Calculated properties

amorphous B46H8N46 (2.975 g/cc)
functional: r2SCAN+rVV10
remark: a learned potential made the glass; the glass is under strong stress
Cahill-Pohl minimum thermal conductivity at 300 K: 2.0 W/m·K
Cahill–Pohl κ_min(T → ∞): 4.8 W/m·K
longitudinal elastic wave speed: 13.5 km/s
shear-wave velocity VS: 8.01 km/s

amorphous B70N30 (2.633 g/cc)
functional: r2SCAN+rVV10
remark: a learned potential made the glass
harmonic lattice specific heat CV at 100 K: 0.134 J g⁻¹ K⁻¹
harmonic lattice specific heat CV at 150 K: 0.323 J g⁻¹ K⁻¹
harmonic lattice specific heat CV at 200 K: 0.541 J g⁻¹ K⁻¹
harmonic lattice specific heat CV at 250 K: 0.757 J g⁻¹ K⁻¹
harmonic lattice specific heat CV at 300 K: 0.952 J g⁻¹ K⁻¹
harmonic lattice specific heat CV at 400 K: 1.26 J g⁻¹ K⁻¹

amorphous Al86Ti14 oxide
functional: r2SCAN+rVV10
remark: a learned potential made the glass
harmonic lattice specific heat CV at 500 K: 0.976 J g⁻¹ K⁻¹
harmonic lattice specific heat CV at 600 K: 1.03 J g⁻¹ K⁻¹

melt-quenched amorphous SiCaON (29.1 at.% Si, 9.2 at.% Ca, 50.6 at.% O and 11.1 at.% N)
functional: r2SCAN+rVV10
remark: a learned potential made the glass
harmonic lattice specific heat CV at 500 K: 0.932 J g⁻¹ K⁻¹
harmonic lattice specific heat CV at 600 K: 0.988 J g⁻¹ K⁻¹

amorphous Se52Sb26S22
functional: r2SCAN+rVV10
remark: a learned potential made the glass; this method failed its lab check; its conductivities tend to be low
κAF at 300 K: 0.145 W/m·K
thermal diffusivity (300 K): 0.109 mm²/s

amorphous Zr0.47Hf0.29Si0.24O1.74N0.17
functional: r2SCAN with HSE06's shift
remark: a learned potential made the glass
computed Tauc optical gap: 4.536 eV
index of refraction (n) for 633 nm light: 2.070

amorphous Te47Se34Sb19
functional: r2SCAN with HSE06's shift
remark: a learned potential made the glass
index of refraction (n) for 1550 nm light: 4.372

amorphous Al2O3-TiO2-ZrO2-Bi2O3 (molar ratio 37.4:37.4:18.7:6.5)
functional: r2SCAN+rVV10
remark: a learned potential made the glass; this method failed its lab check; its conductivities tend to be low
κAF at 300 K: 1.10 W/m·K
thermal diffusivity (300 K): 0.443 mm²/s

amorphous As50Ge20Te30
functional: r2SCAN+rVV10
remark: a learned potential made the glass; this method failed its lab check; its conductivities tend to be low
thermal conductivity at 100 K from Allen-Feldman theory: 0.141 W/m·K
thermal conductivity at 150 K from Allen-Feldman theory: 0.149 W/m·K
thermal conductivity at 200 K from Allen-Feldman theory: 0.153 W/m·K
thermal conductivity at 250 K from Allen-Feldman theory: 0.155 W/m·K
thermal conductivity at 400 K from Allen-Feldman theory: 0.156 W/m·K
thermal conductivity at 500 K from Allen-Feldman theory: 0.157 W/m·K

amorphous Se55Ge37Si8
functional: r2SCAN+D3
remark: a learned potential made the glass
ΔEf: -0.194 eV atom⁻¹

amorphous Se53Ge39S8
functional: r2SCAN+rVV10
remark: a learned potential made the glass; this method failed its lab check; its conductivities tend to be low
thermal conductivity at 100 K from Allen-Feldman theory: 0.151 W/m·K
thermal conductivity at 150 K from Allen-Feldman theory: 0.163 W/m·K
thermal conductivity at 200 K from Allen-Feldman theory: 0.168 W/m·K
thermal conductivity at 250 K from Allen-Feldman theory: 0.170 W/m·K
thermal conductivity at 400 K from Allen-Feldman theory: 0.174 W/m·K
thermal conductivity at 500 K from Allen-Feldman theory: 0.174 W/m·K

amorphous Ge48Se27In13Te12
functional: r2SCAN+rVV10
remark: a learned potential made the glass
harmonic lattice specific heat CV at 500 K: 0.284 J g⁻¹ K⁻¹
harmonic lattice specific heat CV at 600 K: 0.285 J g⁻¹ K⁻¹

amorphous Al20La20O60
functional: r2SCAN+rVV10
remark: a learned potential made the glass
Cahill-Pohl minimum thermal conductivity at 300 K: 0.91 W/m·K
Cahill–Pohl κ_min(T → ∞): 1.0 W/m·K
longitudinal elastic wave speed: 5.27 km/s
shear-wave velocity VS: 2.74 km/s

amorphous TiO2-GeO2-HfO2-La2O3 (molar ratio 37.3:32.1:26.9:3.6)
functional: r2SCAN+rVV10
remark: a learned potential made the glass; this method failed its lab check; its conductivities tend to be low
thermal conductivity at 600 K from Allen-Feldman theory: 0.923 W/m·K

amorphous SiO1.17N0.55
functional: r2SCAN+rVV10
remark: a learned potential made the glass
harmonic lattice specific heat CV at 100 K: 0.216 J g⁻¹ K⁻¹
harmonic lattice specific heat CV at 150 K: 0.368 J g⁻¹ K⁻¹
harmonic lattice specific heat CV at 200 K: 0.502 J g⁻¹ K⁻¹
harmonic lattice specific heat CV at 250 K: 0.617 J g⁻¹ K⁻¹
harmonic lattice specific heat CV at 300 K: 0.715 J g⁻¹ K⁻¹
harmonic lattice specific heat CV at 400 K: 0.864 J g⁻¹ K⁻¹

amorphous Si42Nb32Ge26 oxide
functional: r2SCAN+rVV10
remark: a learned potential made the glass; the cells have voids; this method failed its lab check; its conductivities tend to be low
thermal conductivity at 600 K from Allen-Feldman theory: 0.760 W/m·K